Simulation summary

formula & system & theory & remark & result \\
\hline
amorphous SiO$_2$ with 4.1×10¹⁴ OH/cm² & reaction [C2F3O2]* + Mo(CO)6 → [C2F3O2]Mo(CO)5* + CO at a full inhibitor layer of CF3COOH (bound by CF3COOH + OH* → C2O2F3* + H2O; 3.4 per nm²), less one molecule per cell,, lateral cell area: 1.45 nm² & rev-vdW-DF2//r2SCAN+rVV10 & not checked against measurements; one patch of a glass that a learned potential made; the separated products may be too high; the slab has a lower form & ΔE$_r$ for non-interacting reactants going to non-interacting products 0.92 eV \\
In_Al at the 180° domain wall parallel to (10$\bar{1}$0) in hexagonal wurtzite AlN & zigzag-type IDB*, defect charge state 0, defect coverage of one per 185 Å² of wall, planar wall displacement & HSE06 on r2SCAN+rVV10 geometries & not checked against measurements & easier-direction activation barrier for a domain-wall step across the defect 6.060 eV; harder-direction activation barrier for a domain-wall step across the defect 6.135 eV; highest overall energy barrier for domain-wall motion past the defect in the easier direction 6.214 eV; overall energy barrier for the domain wall to pass the defect, harder direction 6.223 eV; E$_b$ of the pristine domain wall (same wall area) 5.947 eV \\